| compound | case | functional | remark | result |
|---|---|---|---|---|
| non-crystalline InGaZnO4 | In atom (with a share of the trapped electrons; neighbours O at 2.09, 2.19, 2.24, 2.42 and 2.45 Å; nearest metal Zn at 2.76 Å; 4.7 Å from the defect) at interstitial H (charge -1; as a hydroxyl; nearest metals Zn at 2.4 Å, Ga at 2.5 Å, Ga at 2.7 Å, Zn at 2.9 Å and Zn at 2.9 Å) | DFT (r2SCAN) | such values missed their lab check, which had only other elements; a learned potential made the glass; it may ionize in a larger cell; metals trap two of the electrons, and in HSE06 such forms are almost never as stable as charge +1; the sign means little, as η is near 1 | C_Q(¹¹⁵In) 126 MHz; EFG asymmetry parameter η 0.97 |
| amorphous oxide with a metal composition of In:Ga:Zn = 2:1:1 | In atom (bonded to 5 O; to 6 O without the defect; 2.62 Å from the defect) at an O vacancy holding one H (charge +1; as H on metal; the missing O was bonded to 3 In and 1 Zn; nearest metals Zn at 1.9 Å, In at 2.2 Å, In at 2.4 Å, In at 2.6 Å and In at 3.5 Å) | LAK on r2SCAN geometries | such values missed their lab check, which had only other elements; a learned potential made the glass | C_Q(¹¹⁵In) 260 MHz |
| a-In-Zn-O (cation ratio In:Zn = 1:1) | In atom (bonded to 5 O; 2.92 Å from the defect) at interstitial H (charge +1; as a hydroxyl; nearest metals Zn at 2.2 Å, Zn at 2.3 Å, In at 2.4 Å, Zn at 2.8 Å and In at 2.9 Å) | LAK on r2SCAN geometries | such values missed their lab check, which had only other elements; a learned potential made the glass | C_Q(¹¹⁵In) 98 MHz |
| amorphous oxide with a metal composition of In:Ga:Zn = 5:1:6 | In atom (bonded to 6 O; to 5 O without the defect; 2.23 Å from the defect) at an O vacancy (charge +2; the missing O was bonded to 2 In and 2 Zn; nearest metals Zn at 1.9 Å, In at 2.2 Å, In at 2.3 Å, Zn at 2.6 Å and Ga at 3.2 Å) | LAK on r2SCAN geometries | such values missed their lab check, which had only other elements; a learned potential made the glass | C_Q(¹¹⁵In) 313 MHz |